formula; space group; theory; theoretical band gap E_g [eV]
Ti2Sn3S4Se6; P3m1; HSE06+D3(BJ); 0.35